Computed values

A Zn atom (bonded to 3 O at 1.92 to 2.22 Å and 1 Ga at 2.45 Å; 1.6 Å from the defect's centre; 0.7 Å into the amorphous InGaZnO4 from the interface) at an O vacancy (charge 0; 0.2 Å into the amorphous InGaZnO4 from the interface) in a stack of bilayer of a-Al$_2$O$_3$ on top of a-InGaZnO$_4$ was studied in r2SCAN ΔSCF on HSE06 geometries (remark: atoms' shifts narrowly missed their lab check; one small model of the interface), where its Zn 2p core-level shift with respect to the mean binding energy in the interior of a-InGaZnO$_4$ without the defect equals -0.33 eV. Within HSE06 ΔSCF on r2SCAN geometries, a Zn atom (neighbours O at 1.94, 1.96 and 1.97 Å; H at 1.63 Å; nearest metal Zn at 2.73 Å; 1.63 Å from the defect) at interstitial H (charge -1; as H on metal; nearest metals Zn at 1.6 Å, Zn at 1.6 Å, Zn at 2.6 Å, Zn at 2.7 Å and Zn at 2.9 Å) in amorphous In-Zn oxide (In:Zn = 1:5) (remark: not checked against measurements; a learned potential made the glass; the structure isn't a minimum in HSE06; usually not the lowest form at this charge; includes a lasting rearrangement of the glass; without the cell's charged background, about 0.2 eV higher per unit of positive charge) is found to have a ΔBE(Zn 2p) relative to the Zn mean in the defect-free film of -0.04 eV. Within r2SCAN ΔSCF, a Zn atom (neighbours O at 2.01, 2.04, 2.05 and 2.13 Å; H at 1.76 Å; nearest metal Zn at 2.78 Å; 1.76 Å from the defect) at an O vacancy holding one H (charge +1; as H on metal; the missing O was bonded to 1 In and 3 Zn; nearest metals Zn at 1.8 Å, Zn at 2.0 Å, In at 2.4 Å, Zn at 2.5 Å and Zn at 3.0 Å) in amorphous ternary oxide containing indium and zinc in a mole ratio of 1 to 3 (remark: not checked against measurements; a learned potential made the glass; without the cell's charged background, about 0.2 eV higher per unit of positive charge) is found to have a ΔBE(Zn 2p) relative to the Zn mean in the defect-free film of 0.16 eV. Within HSE06 ΔSCF on r2SCAN geometries, a Zn atom (neighbours O at 1.95, 1.96, 2.01 and 2.06 Å; nearest metal Zn at 3.00 Å) in amorphous In-Ga-Zn oxide (In:Ga:Zn = 1:2:1) (defect-free, quenched sample 8) (remark: not checked against measurements; a learned potential made the glass) is found to have a ΔBE(Zn 2p) relative to the Zn mean in the defect-free film of 0.19 eV. Zn$_{\mathrm{Ga}}$-Al$_{\mathrm{Ga}}$ in beta-gallia (charge -1, on the Ga site with 6 O at 1.94 to 2.07 Å, atom: Zn with 6 O at 1.99 to 2.23 Å, part of the defect) was studied in r2SCAN ΔSCF (remark: such values missed their lab check, which had only other elements), where its Zn 2p BE shift referenced to the zinc-on-gallium defect with charge -1 equals 0.05 eV, its initial-state contribution to the Zn 2p core-level shift relative to substitutional Zn on the Ga site in charge state -1 equals 0.04 eV and its final-state contribution to the Zn 2p core-level shift relative to Zn on the Ga site in charge state -1 equals 0.01 eV. V$_{\mathrm{S}}$-Ag$_{\mathrm{Zn}}$ in zincblende zinc(II) sulfide (space group F-43m) (charge -1, atom: Zn with 3 S at 2.40 Å and 1 Ag at 2.66 Å, 2.0 Å from the defect) was studied in PBEsol ΔSCF on r2SCAN geometries (remark: such values missed their lab check, which had only other elements), where its Zn 2p binding energy shift with respect to the pristine bulk equals -0.36 eV. Within PBEsol ΔSCF on r2SCAN geometries, C on O's site next to Zn on In's site in bixbyite In2O3 (space group Ia-3) (charge +3, on the In site with 6 O at 2.13 to 2.23 Å, atom: Zn with 1 C at 1.91 Å and 3 O at 1.95 to 1.98 Å, part of the defect) (remark: such values missed their lab check, which had only other elements) is found to have a Zn 2p BE shift referenced to the zinc-on-indium defect with charge -1 of 1.82 eV. Within r2SCAN ΔSCF, a Zn atom (neighbours O at 1.97, 1.98, 1.98 and 2.01 Å; nearest metal Zn at 2.90 Å; 3.42 Å from the defect) at interstitial H (charge +1; as a hydroxyl; nearest metals Zn at 2.3 Å, In at 2.5 Å, In at 2.6 Å, In at 2.8 Å and In at 2.9 Å) in amorphous ternary oxide containing indium and zinc in a mole ratio of 1 to 2 (remark: not checked against measurements; a learned potential made the glass; without the cell's charged background, about 0.2 eV higher per unit of positive charge) is found to have a ΔBE(Zn 2p) relative to the Zn mean in the defect-free film of 0.09 eV.